First-principles data

| compound | space group | system | functional | remark | result |
|---|---|---|---|---|---|
| Mo7CrN8 | P3m1, No. 156 | ε_biax = +2.4% in the (0001) plane | BLYP | doubtful: the average over energy may be far from the value at the Fermi level itself, and can even change the other way | density of states within about 0.4 eV of the Fermi level 0.457 states/eV per atom |
| ordered Ba0.5Sr0.5HfO3 | Fm-3m, No. 225 | - | DFT (PBEsol) | doubtful: it includes the strain energy of another functional's geometry | energy relative to the P4/mmm order with 33% unlike pairs 3.690 meV/atom |